DFT results

Q: What does rev-vdW-DF2 give for an acac adlayer on Al/Rh-terminated RhAl(110) (1.77 nm² cell, acac: acetylacetonate) (remark: the surface itself rearranges; at best metastable in rev-vdW-DF2)?
A: The work function Φ at 5.1 nm⁻² is 4.02 eV and the mean Bader charge per adsorbate at 5.1 per nm² is -0.86 e.

Q: What does RPBE on rescaled r2SCAN geometries give for a freestanding (100) thin film (t = 1.16 nm) of Ta in Im-3m, cubic (7 atomic layers) (remark: this method missed its lab check on elements' work functions)?
A: The work function is 3.67 eV.

Task: estimate the rev-vdW-DF2 result for adsorbed SiCl on the Ni-terminated (100) surface of δ-Ni2Si (axis setting b < a < c) (1.05 nm² cell).
Answer: work function Φ at 8.6 nm⁻² 5.38 eV, mean Bader charge per adsorbate at 8.6 per nm² 0.30 e, work function Φ at 9.6 nm⁻² 5.68 eV, mean Bader charge per adsorbate at 9.6 per nm² 0.23 e, work function Φ at 10.5 nm⁻² 5.75 eV and mean Bader charge per adsorbate at 10.5 per nm² 0.23 e

Q: What does r2SCAN meta-GGA give for a suspended 0.43 nm diameter [2-1-10]-oriented nanowire of CW in P-6m2, hexagonal (4 atoms per repeat, as W2C2) (remark: this method missed its lab check on elements' work functions; partly reconstructed from the ideal cut)?
A: The work function is 4.47 eV.

Q: What does r2SCAN+rVV10 give for an W(100) substrate with a pseudomorphic Zn coating (2 monolayers) (remark: the slab's magnetism may be an artefact)?
A: The work function Φ is 4.55 eV, the shortest distance between the first layer and substrate W atoms is 2.74 Å, the q_Bader per atom (first layer) is -0.08 e and the size of the outermost atomic layer's Hirshfeld spin moment, per atom is 0.01 Bohr magnetons.

Q: What does rev-vdW-DF2 give for (CH3)3CN/Al3Ta(110) adlayer system with Al termination (1.4 nm² cell)?
A: The work function Φ at 0.7 nm⁻² is 3.72 eV, the mean Bader charge per adsorbate at 0.7 per nm² is -1.56 e, the work function Φ at 1.4 nm⁻² is 3.47 eV, the mean Bader charge per adsorbate at 1.4 per nm² is -1.56 e, the work function Φ at 2.2 nm⁻² is 3.23 eV and the mean Bader charge per adsorbate at 2.2 per nm² is -1.56 e.

Task: estimate the PBEsol on rescaled r2SCAN geometries result for a suspended 0.48 nm diameter [001]-oriented nanowire of Al2Cu in I4/mcm, tetragonal (6 atoms per repeat, as Al4Cu2) (remark: this method missed its lab check on elements' work functions; counted from a Fermi level inside its gap).
Answer: work function 4.17 eV

Q: What does rev-vdW-DF2 give for single Pd atom on freestanding pristine monolayer 1H-NbS2 (where it lands, in a periodic sheet of 48 atoms)?
A: The vacuum level on the atom's side minus Fermi level is 5.84 eV.

Q: What does r2SCAN+rVV10 give for In single atom on defective free-standing graphene with one C vacancy (where it lands, in a periodic sheet of 71 atoms)?
A: The vacuum level on the atom's side minus Fermi level is 4.26 eV.

Task: estimate the rev-vdW-DF2 result for the CH3 adlayer on the Si-terminated TiSi(210) surface (b < c < a) (0.97 nm² cell).
Answer: work function Φ at 6.2 nm⁻² 3.99 eV, mean Bader charge per adsorbate at 6.2 per nm² -0.62 e, work function Φ at 7.2 nm⁻² 3.81 eV, mean Bader charge per adsorbate at 7.2 per nm² -0.61 e, work function Φ at 8.2 nm⁻² 3.59 eV and mean Bader charge per adsorbate at 8.2 per nm² -0.60 e

Task: estimate the rev-vdW-DF2 result for Pt(111) slab with a SiH adsorbate layer (1.29 nm² cell) (remark: the surface itself rearranges; may be far too high, as forms that rebuild the surface were set aside).
Answer: work function Φ at 7.8 nm⁻² 4.52 eV and mean Bader charge per adsorbate at 7.8 per nm² 1.29 e

Q: What does r2SCAN on rescaled PBEsol geometries give for a freestanding (111) thin film (t = 0.41 nm) of AlCo in Pm-3m, cubic (5 atomic layers, both faces Al-terminated) (remark: this method missed its lab check on elements' work functions)?
A: The work function is 4.68 eV.

Task: estimate the rev-vdW-DF2 result for F adlayer on the mixed Co/Si-terminated CoSi2(110) surface (1.21 nm² cell) (remark: the surface itself rearranges; lies above a mixture of thinner and denser layers in rev-vdW-DF2; may be far too high, as forms that rebuild the surface were set aside).
Answer: work function Φ at 14.0 nm⁻² 6.66 eV and mean Bader charge per adsorbate at 14.0 per nm² -0.81 e

Q: What does rev-vdW-DF2 give for a 1,5-cyclooctadiene (cod) adlayer on Cu(111) (0.9 nm² cell, cod: 1,5-cyclooctadiene)?
A: The work function Φ at 1.1 nm⁻² is 4.12 eV, the mean Bader charge per adsorbate at 1.1 per nm² is 0.01 e, the work function Φ at 2.2 nm⁻² is 4.02 eV and the mean Bader charge per adsorbate at 2.2 per nm² is -0.01 e.

Task: estimate the r2SCAN meta-GGA result for a suspended 0.76 nm diameter [100]-oriented nanowire of W in Im-3m, cubic (9 atoms per repeat) (remark: this method missed its lab check on elements' work functions).
Answer: work function 4.25 eV

Q: What does rev-vdW-DF2 give for an adlayer of Cp on Mo/N-terminated β-Mo2N(001) (1.08 nm² cell)?
A: The work function Φ at 0.9 nm⁻² is 3.79 eV, the mean Bader charge per adsorbate at 0.9 per nm² is -0.77 e, the work function Φ at 1.9 nm⁻² is 3.50 eV, the mean Bader charge per adsorbate at 1.9 per nm² is -0.81 e, the work function Φ at 2.8 nm⁻² is 3.63 eV and the mean Bader charge per adsorbate at 2.8 per nm² is -0.72 e.

Q: What does PBEsol on rescaled r2SCAN geometries give for a freestanding (110) thin film (t = 0.64 nm) of AlIr in Pm-3m, cubic (3 atomic layers, with 7.9 F atoms/nm² adsorbed in an ordered layer on the top face) (remark: this method missed its lab check on elements' work functions)?
A: The mean work function φ (upper and lower surfaces) is 5.64 eV.

Task: estimate the PBEsol on rescaled r2SCAN geometries result for a suspended 0.82 nm diameter [110]-oriented nanowire of Ir in Fm-3m, cubic (10 atoms per repeat) (remark: this method missed its lab check on elements' work functions).
Answer: work function 5.32 eV

Q: What does rev-vdW-DF2 give for a Me-amd overlayer on the mixed Ni/Si-terminated (111) face of NiSi (1.54 nm² cell, Me-amd: N,N'-dimethylacetamidinate)?
A: The work function Φ at 0.6 nm⁻² is 3.83 eV, the mean Bader charge per adsorbate at 0.6 per nm² is -0.87 e, the work function Φ at 1.3 nm⁻² is 3.46 eV, the mean Bader charge per adsorbate at 1.3 per nm² is -1.44 e, the work function Φ at 1.9 nm⁻² is 3.22 eV and the mean Bader charge per adsorbate at 1.9 per nm² is -1.64 e.

Task: estimate the RPBE//r2SCAN+rVV10 result for ruthenium (0001) surface, bare before adsorption, with 4.0 × 10¹⁴ H atoms/cm² adsorbed (0.76 nm² cell) (remark: r2SCAN+rVV10 missed its lab check on level shifts).
Answer: work function Φ 4.84 eV and work function shift with respect to the unmodified surface 0.04 eV

Q: What does PBEsol on rescaled r2SCAN geometries give for a suspended 0.98 nm diameter [100]-oriented nanowire of PTa in I41md, tetragonal (16 atoms per repeat, as Ta8P8) (remark: this method missed its lab check on elements' work functions)?
A: The work function is 4.43 eV.

Task: estimate the r2SCAN+rVV10 result for a lone Pt atom on free-standing graphene with a triangular tetravacancy (central C and its three neighbours missing) singly H-terminated at its 6 rim sites (where it lands, in a periodic sheet of 74 atoms).
Answer: vacuum level on the atom's side minus Fermi level 4.26 eV

Task: estimate the rev-vdW-DF2 result for an adlayer of atomic N on Si-terminated ZrSi2(021) (axes c < a < b) (0.92 nm² cell) (remark: the surface itself rearranges; at best metastable in rev-vdW-DF2; lies above a mixture of thinner and denser layers in rev-vdW-DF2).
Answer: work function Φ at 15.3 nm⁻² 4.91 eV and mean Bader charge per adsorbate at 15.3 per nm² -2.03 e

Task: estimate the rev-vdW-DF2 result for an adlayer of atomic Si on Si-terminated Mo5Si3(110) (1.01 nm² cell) (remark: at best metastable in rev-vdW-DF2; lies above a mixture of thinner and denser layers in rev-vdW-DF2).
Answer: work function Φ at 15.9 nm⁻² 4.38 eV and mean Bader charge per adsorbate at 15.9 per nm² -0.01 e